Calculated properties

Within DD-PBE0 on HSE06 geometries, the (Te_P + v_P) complex in GaP (gallium phosphide) (charge +1, spin 1/2, about C1 symmetry, nucleus: Te with 4 Ga at 2.62 to 2.89 Å, part of the defect, 4.24 Å from the atom with the most spin) (remark: this charge is never the stable one; the isotropic part lacks core polarization) is found to have an A_iso(¹²⁵Te) of -145 MHz and an anisotropic ¹²⁵Te hyperfine constant b (A∥ = a + 2b) of -14.9 MHz.
An F atom (bonded to C; one of 6 alike) of intact adsorbed hexafluoroacetylacetone (enol) on clean TiN(100) slab (adsorbed at a surface density of 0.86 × 10¹⁴ per cm²) was studied in r²SCAN ΔSCF on r²SCAN+rVV10 geometries (remark: not checked against measurements; at best metastable, as a reacted form is lower), where its core-level F 1s binding-energy shift (relative to F bonded to C in gaseous Hhfac, a mean over 6 such atoms, after adding the adsorbate-free surface's work function) equals -3.64 eV, its initial-state part of the F 1s shift (relative to F bonded to C in gaseous Hhfac, a mean over 6 such atoms, after adding the adsorbate-free surface's work function) equals -1.74 eV and its final-state (screening) part of the F 1s shift (relative to F bonded to C in gaseous Hhfac, a mean over 6 such atoms, after adding the adsorbate-free surface's work function) equals -1.90 eV.
Within PBEsol, the band of the symmetric Mo-O stretch of O bonded to two Al and Mo (mixed with the skeletal bend at Al bonded to six O; bend of OH bonded to two Al; one mode per cell) at the reacting site before the step O-H* + (O)2MoF4* → (O)3MoF3* + HF (earlier: MoF6 binds at O-H and loses F as HF, then the grafted group loses F as HF to another O-H) on hydroxylated α-Al2O3(0001), with 15.3 bridging OH per nm² (1.4 nm² cell) is found to have an average interatomic distance in the bonds that stretch of 1.846 Å.
Within transition-state theory on r²SCAN+rVV10, the reaction SiH2Cl* → SiHCl* + H* (decomposition of an adsorbed fragment; the group's H moves to a surface Si atom that is three or more bonds from its site, and its Si atom bonds to a surface Si atom that is two bonds from its site) at the two atoms of one dimer (Si-SiH2Cl and Si-Cl) on otherwise clean Si(001)-2×1, with one P atom just under the site (2.36 nm² cell) (remark: this method missed its lab check on barriers; a bare dimer is flat rather than buckled in some state; a spin crossing wasn't calculated; its electronic state is in doubt; the reference surface relaxed to a lower form) is found to have a decadic logarithm of the kinetic constant for passing over the barrier, k in s⁻¹, at 400 °C of 6.8 and a decadic logarithm of the kinetic constant for passing over the barrier, k in s⁻¹, at 600 °C of 8.2.
the insertion reaction NbF5 + GeH2 → Nb(GeH2F)F4 in the gas phase was studied in ωB97M-V//ωB97X-D3(BJ) (remark: this method missed its lab check on activation energies), where its 298 K enthalpy of the transition structure for elementary step 2 of 2 on the singlet PES relative to infinitely separated reactants equals -64.7 kJ mol⁻¹.
The (Cl_O + Si_Zr) complex in m-O2Zr (charge -1, at a 3-fold site of O, C1 symmetry, local vibrational mode: the only one, mainly a stretch of O-Si) was studied in r2SCAN (remark: its lab check passed, but had no case like this; may lie within the host's longitudinal optical band), where its change in harmonic wavenumber when the defect's silicon-28 atom is replaced by silicon-30 equals -5.3 cm^-1.
Within PBEsol on r²SCAN geometries, Ge_Ta in a-Ir45Ta55 (unweighted average over sites) (remark: not checked against measurements; a learned potential made the glass; only 2 sites gave a value) is found to have an E_f of the substitutional defect relative to bulk Ge and bulk Ta of -0.14 eV.
aqueous-phase Si–H bond scission by H2O with H3PO4 assistance in the Si model cluster SiH2(SiH3)-H (direct reaction in 1 M etchant without forming an adduct, 3 extra explicit solvent waters) was studied in B3LYP-D4/C-PCM (remark: this method missed its lab check), where its increase in Gibbs energy at 25 °C across the pair of points setting the barrier in ωB97M-V equals 138.2 kJ mol⁻¹.
A surface Al atom (bonded to 3 N and F; 1.8 Å below the adsorbate-free surface's top heavy atom; one of 2 alike) beside intact adsorbed H2S on AlN(0001) with 75% F coverage relative to the top-layer Al sites (adsorbed at a surface density of 1.00 × 10¹⁴ per cm²) was studied in r²SCAN ΔSCF on r²SCAN+rVV10 geometries (remark: its lab check passed, but had no case like this; the slab has an unscreened polarization field; the slab's own field lowers the top's lines by roughly 0.55 eV against the substrate's; a bond of the surface opens), where its aluminum 2p3/2 core-electron binding energy shift (ΔCEBE) from the same level in the substrate equals 0.90 eV and its Al 2p3/2 core-level shift excluding final-state screening, relative to the same line of the substrate equals 0.61 eV.
Within B3LYP-D4/C-PCM, the fourth transition state in the aqueous cleavage of the Ge-O bond of Ge(OH)F2-OSiH3 (a cluster model of SiGe's oxide) by HCl (3 further explicit waters, etchant at 1 mol/L, its parts already together, associative path; at this point: Ge-O breaks) is found to have an interatomic distance r(Ge-O) for the bond to the departing group of 2.620 Å and an imaginary frequency (absolute value) of 57 cm^-1.
Within ωB97M-V/SMD//B3LYP-D4, the reaction of H3PO4 with Si(OH)2F–OSiH3 (model compound for SiO2) that cleaves the Si–O linkage in aqueous solution (with 1 more explicit water and 1 M etchant, adduct-forming associative path) (remark: this method missed its lab check; the change with temperature is unreliable) is found to have a ΔG‡(80 °C, largest rise from reactants or any earlier minimum) of 69.1 kJ mol⁻¹, a per-bond log10 TST rate (rate in s⁻¹) for 1 M etchant at T = 80 °C of 2.7, a ΔG‡(160 °C, largest rise from reactants or any earlier minimum) of 85.7 kJ mol⁻¹ and a per-bond log10 TST rate (rate in s⁻¹) for 1 M etchant at T = 160 °C of 2.6.
Within HSE06, the (Ta_Sn + Zn_Sn) complex in rutile O2Sn (charge +1, spin 1, about C1 symmetry, nucleus: O with 2 Sn at 2.15 to 2.16 Å and 1 Zn at 2.31 Å, with the most spin) is found to have an oxygen-17 hyperfine interaction tensor eigenvalue closest to zero of 41.8 MHz, a ¹⁷O principal hyperfine coupling constant (middle by magnitude) of 42.3 MHz, a ¹⁷O principal hyperfine coupling constant (largest in magnitude) of -160 MHz and a core spin-polarisation contribution to A_iso(¹⁷O) of 58.0 MHz.
Cobalt diffusion by exchange with a vacancy in cubic NiSi2 (nickel silicide) (space group Fm-3m, no. 225) (starting from an Co_Si–V_Si pair, whose minimum-energy arrangement puts Co on the Ni sublattice) was studied in r2SCAN (remark: not checked against measurements; an upper bound; activation energies built on it missed their lab check), where its 3D migration barrier equals 2.23 eV and its energy of the highest solute–vacancy exchange transition state above the lowest-energy solute–vacancy pair equals 1.81 eV.
Within r2SCAN, an O atom (of a hydroxyl; neighbours In at 2.11 Å (which has 6 O), In at 2.25 Å (5 O), In at 2.26 Å (6 O); H at 0.982 Å; 0.98 Å from the defect) at interstitial H (charge -1; as a hydroxyl; nearest metals Zn at 2.2 Å, In at 2.3 Å, In at 2.6 Å, In at 2.8 Å and In at 3.4 Å) in amorphous InZnO_x (In/Zn = 5/1) (remark: not checked against measurements; a learned potential made the glass; it may ionize in a larger cell; metals trap two of the electrons, and in HSE06 such forms are almost never as stable as charge +1; without the cell's charged background, about 0.2 eV higher per unit of positive charge; with the core hole its sign may differ) is found to have an O 1s BE shift (initial state only) vs. mean O BE of the defect-free film of 0.65 eV and an O 1s binding energy shift in the initial-state approximation, relative to the same atom without the defect of 0.40 eV.
An O atom (bonded to 3 In; to 4 In without the defect; 1.52 Å from the defect) at an O vacancy (charge +2; the missing O was bonded to 4 In; nearest metals In at 2.4 Å, In at 2.4 Å, In at 2.4 Å, In at 2.5 Å and In at 3.1 Å) in In2O3 in the amorphous phase was studied in LAK on r²SCAN geometries (remark: such values missed their lab check; a learned potential made the glass), where its ¹⁷O quadrupolar coupling constant C_Q equals 3.04 MHz.
Within PBEsol + non-self-consistent spin-orbit coupling on rescaled r²SCAN geometries, a free-standing [001] nanowire (d = 0.85 nm) of tetragonal Ta2Si (tantalum silicide) (space group I4/mcm, no. 140) (wire stoichiometry Ta12Si6, 18 atoms in the 1D unit cell) (remark: functionals differ widely on its moments) is found to have a N(E_F) of 0.733 states/(eV atom).
A Hf atom (bonded to 4 N, and to O of the surface) of intact adsorbed Hf(NMe2)4 on Si0.5Ge0.5(100) with Si–OH and Ge–H on every dimer, alternating sides along the dimer row (adsorbed at a surface density of 0.82 × 10¹⁴ per cm²) was studied in HSE06 ΔSCF on r²SCAN+rVV10 geometries (remark: not checked against measurements; one random arrangement of the alloy; at best metastable, as a reacted form is lower; less sure, as electrons probably drifted into a level that the hole pulls down; less sure for a transition metal in a compound), where its ΔE_b(Hf 4f7/2) with respect to Hf with 4 N nearest neighbors in gaseous Hf[N(CH3)2]4 equals -0.10 eV.
Ir_i in hexagonal Zr (space group P63/mmc, no. 194) was studied in optB86b-vdW on r²SCAN geometries (remark: not checked against measurements), where its Ir defect formation energy (reference: elemental bulk Ir) equals 0.22 eV.
V dissolved in orthorhombic IrSi (iridium silicide) (space group Pnma, no. 62) (element-rich limits at μ_i = μ_i(pure element) or where a vacancy formation energy reaches zero, other compounds neglected) was studied in optB86b-vdW on r²SCAN geometries (remark: not checked against measurements), where its equilibrium interstitial diffusion activation energy Q in the Ir-rich limit, measured from its lowest-energy site equals 3.16 eV and its equilibrium interstitial diffusion activation energy Q in the Si-rich limit, measured from its lowest-energy site equals 3.74 eV.
Within PBEsol ΔSCF on r²SCAN geometries, the (Mg_Si + v_C) complex in 4H-CSi (space group P63mc, no. 186) (4H polytype, charge -2, on the C site with 4 Si at 1.88 to 1.90 Å and the Si site with 4 C at 1.88 to 1.89 Å, atom: C with 3 Si at 1.81 to 1.82 Å and 1 Mg at 2.10 Å, 2.1 Å from the defect) (remark: such values missed their lab check) is found to have a C 1s core-level shift relative to the same site in the perfect crystal of -1.85 eV and a C 1s core-level binding energy shift relative to the average over C sites in the perfect crystal of -1.87 eV.
Within HSE06 on r²SCAN geometries, a Ga atom (neighbours O at 1.79, 1.82 and 1.89 Å; nearest metal Zn at 3.14 Å; 2.32 Å from the defect) with the most spin in its sphere at an O vacancy holding one H (charge 0; as H on metal; the missing O was bonded to 1 Ga and 2 Zn; nearest metals Zn at 1.6 Å, Zn at 2.0 Å, Ga at 2.3 Å, In at 3.1 Å and Ga at 3.4 Å) in amorphous In-Ga-Zn-O (In:Ga:Zn = 5:1:3) (remark: a learned potential made the glass; it may ionize in a larger cell; this form is never the stable one in HSE06) is found to have a N_s↑ − N_s↓ in the atom's PAW sphere of 0.067 electrons, a p-orbital spin population in the atom's PAW sphere of 0.077 electrons and a n_d↑ − n_d↓ in the atom's PAW sphere of 0.014 electrons.
Within PBEsol, monolayer AgLaP2Se6 with a CuInP2S6-type structure (downward-pointing dipole, relaxed from a polar starting structure) (remark: the same calculation in r2SCAN+rVV10 missed its lab check) is found to have a height of the mobile cation above the mid-plane of the layer of 0.805 Å.
wurtzite GaN co-doped with Sr (12.5% of cation sites) and Ge (12.5% of cation sites) (fully relaxed, one Ga36Sr6Ge6N48 SQS, lowest unconstrained polarization switching pathway found for 48 f.u.) was studied in LDA (remark: not checked against measurements), where its ΔE_sw (switching barrier) equals 93.3 meV per formula unit.
Within HSE06 on r²SCAN+rVV10 geometries, antipolar orthorhombic (Pbca) Hf0.75Zr0.25O2 doped with 6.25 cat.% Mg, charge-compensated by oxygen vacancies on 3.12% of the O sites (fully relaxed, single Hf23Zr7Mg2O62 SQS) (remark: not checked against measurements) is found to have a total energy relative to the ferroelectric orthorhombic phase (Pca21) of -8.9 meV per formula unit.
Within DD-r²SCAN, the (H_i + O_i) complex in β-Ga2O3 (space group C2/m, no. 12) (total magnetic moment 1 μB for q = 0 and 0 μB for q = -1, metastable configuration at q = 0) (remark: one charge is never the lowest (negative U)) is found to have a mass-weighted displacement ΔQ between charge states 0 and -1 of 5.09 amu^½ Å and a maximum atomic displacement between charge states 0 and -1 of 0.54 Å.
The (Ta_Hf + Y_Hf) complex in ordered Hf0.5Zr0.5O2 (space group Pc, no. 7) (polar orthorhombic phase, Hf and Zr in alternate (001) planes, charge +1, spin 1/2, about C1 symmetry, nucleus: Hf with 7 O at 2.03 to 2.22 Å, 2.21 Å from the atom with the most spin) was studied in DD-PBE0 on HSE06 geometries (remark: a lower, rearranged state exists; the isotropic part lacks core polarization), where its A_iso(¹⁷⁷Hf) equals -21.3 MHz and its ¹⁷⁷Hf dipolar HFC A_dip (A∥ = A_iso + 2A_dip) equals -0.68 MHz.
Within RPBE on rescaled r²SCAN geometries, nitrogen hopping between interstitial positions in cubic Pt-Al compound PtAl2 (space group Fm-3m, no. 225) (remark: not checked against measurements; the lowest interstitial has a host atom off its site, which may take a high barrier to reach; in the undisturbed crystal it would dissolve less, bind to vacancies much more strongly and perhaps move faster) is found to have a migration barrier for 3D diffusion without ZPE correction of 1.07 eV and a ZPE-corrected 3D migration barrier (ZPE from r2SCAN) of 1.05 eV.
Within r²SCAN+rVV10//rev-vdW-DF2, HCOO coadsorbed with acac on Mo(321) (acac preadsorbed at 1.8 nm⁻²) (1.67 nm² cell, acac: acetylacetonate) (remark: the same calculation in rev-vdW-DF2 missed its lab check on clean surfaces; the layer has a lower arrangement that the search missed; the clean surface's cell may differ in width) is found to have a ΔE_ads relative to the clean surface (positive = weaker adsorption) of -0.12 eV.
SiH(CH3)3 coadsorbed with acac on Ru(0001) (acac preadsorbed at 2.5 nm⁻²) (1.59 nm² cell, acac: acetylacetonate) was studied in r²SCAN+rVV10//rev-vdW-DF2 (remark: the same calculation in rev-vdW-DF2 missed its lab check on clean surfaces), where its E_ads (negative if bound) equals -0.45 eV.
A Ga atom (bonded to 4 O; 2.75 Å from the defect) at an O vacancy with one H 3.9 Å away (charge -1; as H on metal; the missing O was bonded to 4 Zn; the metals nearest to the vacant site are Zn at 1.6 Å, Zn at 1.8 Å, Zn at 1.9 Å, Zn at 2.1 Å and Zn at 2.9 Å) in amorphous GaZnO_x (Ga/Zn = 1/2) was studied in HSE06 on r²SCAN geometries (remark: such values missed their lab check; a learned potential made the glass; it may ionize in a larger cell; metals trap two of the electrons, and in HSE06 such forms are almost never as stable as charge +1), where its ⁷¹Ga NMR quadrupolar coupling parameter C_Q equals 11.4 MHz.
The etch step (*Ge)2(*GeH)Ge(OH) + HF(g) → (*Ge)(*GeH)GeF(OH) + *GeH (HF breaking the Ge-Ge back bond) on Ge(100)-(2×1) fully covered by OH–Ge–Ge–H dimers, all oriented the same way within the row (at the Ge initially bonded to O at 1.80 Å and to Ge at 2.44, 2.45 and 2.52 Å, breaking its 2.44 Å bond, 1.28 nm² cell) was studied in r²SCAN+rVV10 (remark: not checked against measurements), where its pre-reaction adsorption energy (negative = favorable) equals -0.83 eV and its reaction energy from separated reactants to product equals -0.13 eV.
Within HSE06 on r²SCAN geometries, an excess Au atom in non-crystalline HfO2 (charge -1, Fermi level at the gap centre, ⟨lowest-energy site⟩ averaged over the simulation cells) (remark: not checked against measurements; a learned potential made the glass; the glass settled further in some cells) is found to have an E_sol (ref. free Au atom) of 0.23 eV.